crystal & symmetry & functional & result \\
\hline
Ba3In2MoO9 & #164 & r²SCAN & electrons per atom (filled shells, Mo 4d) 3.4; band centre from the valence band top (filled shells, Mo 4d) -4.72 eV; electrons per atom (filled shells, O 2p) 5.0; band centre from the valence band top (filled shells, O 2p) -2.21 eV \\
Rb2PaPu2S6 & C2/m & r²SCAN+rVV10 & electrons per atom (filled shells, Pu 5f) 5.3; band centre from the valence band top (filled shells, Pu 5f) -1.31 eV; electrons per atom (filled shells, S 3p) 4.6; band centre from the valence band top (filled shells, S 3p) -3.49 eV \\